First-principles data

r²SCAN run on Hf9Mo4Ni (P63/mmc) finished: elastic constant (C11) = 216 GPa, elastic constant (C12) = 106 GPa, elastic constant (C13) = 116 GPa, elastic constant (C33) = 232 GPa, elastic constant (C44) = 55.3 GPa
r2SCAN+U run on Sr2La2MgMnO8 (C2/m) finished: elastic constant (C44) = 83.1 GPa, elastic constant (C55) = 83.0 GPa, elastic constant (C66) = 82.6 GPa, elastic constant (C15) = 4.2 GPa, elastic constant (C25) = 8.2 GPa, elastic constant (C35) = -0.8 GPa
r²SCAN run on PdSnP (P21/c) finished: elastic constant (C11) = 127 GPa, elastic constant (C12) = 55.2 GPa, elastic constant (C13) = 111 GPa, elastic constant (C22) = 236 GPa, elastic constant (C23) = 75.9 GPa, elastic constant (C33) = 168 GPa
r2SCAN+U run on ZnMnSi2O6 (C2/c) finished: elastic constant (C44) = 68.1 GPa, elastic constant (C55) = 51.7 GPa, elastic constant (C66) = 59.4 GPa, elastic constant (C15) = 22.0 GPa, elastic constant (C25) = 19.0 GPa, elastic constant (C35) = 23.9 GPa
r²SCAN run on AuSe2 (P2_1/m, #11) finished: elastic constant (C44) = 19.6 GPa, elastic constant (C55) = 8.3 GPa, elastic constant (C66) = 17.3 GPa, elastic constant (C15) = 1.6 GPa, elastic constant (C25) = 0.2 GPa, elastic constant (C35) = 3.9 GPa
r2SCAN+rVV10 run on C18H8B2N4S4 (P-1, #2) finished: elastic constant (C44) = 14.7 GPa, elastic constant (C55) = 5.5 GPa, elastic constant (C66) = 9.2 GPa, elastic constant (C14) = -3.6 GPa, elastic constant (C15) = -2.1 GPa, elastic constant (C16) = 0.4 GPa
r²SCAN run on CuAu3Ga (P-1, #2) finished: elastic constant (C44) = 35.7 GPa, elastic constant (C55) = 33.7 GPa, elastic constant (C66) = 12.1 GPa, elastic constant (C14) = 0.2 GPa, elastic constant (C15) = 7.8 GPa, elastic constant (C16) = -10.3 GPa
r2SCAN+rVV10 run on Na3LaY2Te6 (C2/m, #12) finished: elastic constant (C44) = 20.0 GPa, elastic constant (C55) = 20.1 GPa, elastic constant (C66) = 24.8 GPa, elastic constant (C15) = -6.2 GPa, elastic constant (C25) = 6.2 GPa, elastic constant (C35) = 0.0 GPa
r2SCAN+U+rVV10 run on W2OF8 (P1, #1) finished: elastic constant (C45) = 2.3 GPa, elastic constant (C46) = 2.8 GPa, elastic constant (C56) = 2.4 GPa
r2SCAN+U run on BaYCoMnO5 (Cm, #8) finished: elastic constant (C11) = 344 GPa, elastic constant (C12) = 90.3 GPa, elastic constant (C13) = 70.4 GPa, elastic constant (C22) = 344 GPa, elastic constant (C23) = 66.2 GPa, elastic constant (C33) = 187 GPa
r2SCAN+U run on CaMn2(P2O7)2 (P1, #1) finished: elastic constant (C24) = -0.9 GPa, elastic constant (C25) = -11.3 GPa, elastic constant (C26) = -18.9 GPa, elastic constant (C34) = 1.6 GPa, elastic constant (C35) = -11.3 GPa, elastic constant (C36) = -3.6 GPa
r²SCAN run on La8Zn2Ga (C2/m, #12) finished: elastic constant (C44) = 23.2 GPa, elastic constant (C55) = 8.0 GPa, elastic constant (C66) = 18.2 GPa, elastic constant (C15) = -3.7 GPa, elastic constant (C25) = -3.1 GPa, elastic constant (C35) = 2.6 GPa
r2SCAN+rVV10 run on CrPSeS3 (C2/m, #12) finished: elastic constant (C46) = 0.3 GPa
r2SCAN+rVV10 run on HgCd2Te3 (Cc, #9) finished: elastic constant (C44) = 11.7 GPa, elastic constant (C55) = 11.7 GPa, elastic constant (C66) = 15.6 GPa, elastic constant (C15) = 5.5 GPa, elastic constant (C25) = -5.6 GPa, elastic constant (C35) = -0.1 GPa
r2SCAN+U run on MoP2O7 (P2_1, #4) finished: elastic constant (C46) = -23.0 GPa
r²SCAN run on MgSc2HfN4 (P2/m, #10) finished: elastic constant (C11) = 437 GPa, elastic constant (C12) = 97.8 GPa, elastic constant (C13) = 96.5 GPa, elastic constant (C22) = 454 GPa, elastic constant (C23) = 86.4 GPa, elastic constant (C33) = 462 GPa